PET-OMat-S (machine-learned potential) run on CuHf2P3 (P-4m2) finished: elastic constant C44 = 8.94 GPa, Poisson's ratio (Hill average) = 0.386, longitudinal speed of sound in a polycrystal = 4.363 km/s, transverse speed of sound in a polycrystal = 1.879 km/s, elastic Debye temperature = 247.7 K
SevenNet-l3i5 (machine-learned potential) run on MgZn3Se4 (P-4m2) finished: elastic constant C44 = 25.54 GPa, Poisson's ratio (Hill average) = 0.344, longitudinal speed of sound in a polycrystal = 4.121 km/s, transverse speed of sound in a polycrystal = 2.012 km/s, elastic Debye temperature = 231.8 K
PET-MAD-S 1.6 (machine-learned potential) run on Ta2MoZn (P4/mmm) finished: elastic constant C44 = 77.84 GPa, Poisson's ratio (Hill average) = 0.326, longitudinal speed of sound in a polycrystal = 4.532 km/s, transverse speed of sound in a polycrystal = 2.305 km/s, elastic Debye temperature = 303.5 K
PET-OMAD-S+D3(BJ) (machine-learned potential) run on In2GeS (I-42d) finished: elastic constant C44 = 25.96 GPa, highest zone-centre vibration of the computed cell = 255.6 cm⁻¹, Poisson's ratio (Hill average) = 0.340, longitudinal speed of sound in a polycrystal = 3.864 km/s, transverse speed of sound in a polycrystal = 1.901 km/s, elastic Debye temperature = 212.7 K
N12 run on SrCaAuP (F-43m) finished: elastic constant C44 = 22.28 GPa, Poisson's ratio (Hill average) = 0.253, longitudinal speed of sound in a polycrystal = 3.865 km/s, transverse speed of sound in a polycrystal = 2.223 km/s, elastic Debye temperature = 255.7 K
LDA run on LaPtSb (F-43m) finished: elastic constant C44 = 23.86 GPa, Poisson's ratio (Hill average) = 0.353, longitudinal speed of sound in a polycrystal = 3.836 km/s, transverse speed of sound in a polycrystal = 1.829 km/s, elastic Debye temperature = 208.8 K
PBEsol run on BaPtGa (P63/mmc) finished: elastic constant C44 = 11.70 GPa, Drude plasma energy (mean over directions) = 4.547 eV, Drude plasma energy (in the basal plane) = 4.912 eV, Drude plasma energy (along c) = 3.710 eV, resistivity times mean free path, ρλ (mean over directions) = 14.76 10⁻¹⁶ Ω m², resistivity times mean free path, ρλ (in the basal plane) = 13.82 10⁻¹⁶ Ω m²
PET-MAD-S 1.6 (machine-learned potential) run on In5GaAs3Sb3 (P3m1) finished: elastic constant C44 = 21.11 GPa, Poisson's ratio (Hill average) = 0.294, Vickers hardness (empirical estimate) = 3.504 GPa, longitudinal speed of sound in a polycrystal = 3.784 km/s, transverse speed of sound in a polycrystal = 2.042 km/s, elastic Debye temperature = 216.8 K